PBEsol predicts that 4H-zinc sulphide in P6_3mc, No. 186 (uniaxially strained by +0.8% along [0001]) has a lowest optical phonon frequency at Γ (imaginary shown as negative) of 49.08 cm^-1, a mean phonon thermal conductivity κph at a temperature of 300 K of 34.22 W/m·K, a phonon thermal conductivity perpendicular to the c-axis at 300 K of 34.56 W/m·K, a lattice thermal conductivity κL along c at 300 K of 33.53 W/m·K and a Tr(κL)/3 at 300 K with zero isotopic mass variance of 38.39 W/m·K. When unstrained ZnS (F-43m) is measured, the thermal conductivity is 27 W/(m K) (m-ZnS grade). When unstrained ZnS (wurtzite, P63mc) is measured, the thermal conductivity is 27 W/(m K) (in the basal plane). When unstrained ZnS (zincblende, F-43m) is measured, the thermal conductivity is 0.264 W/(cm K) (273 K).